Calculated properties

Q: What does DFT (PBEsol) give for CSi4Sn3 in Pm, monoclinic (at 1 GPa) (remark: doubtful: the k-mesh, or the interpolation on it, may be too coarse)?
A: The density of states within about 0.2 eV of the Fermi energy is 0.200 states/eV per atom.

Q: What does revPBE give for O1-LiS2Ti?
A: The density of states within about 0.2 eV of the Fermi energy is 0.495 states/eV per atom and the mean Fermi velocity ⟨vF⟩ is 3.816 10⁵ m/s.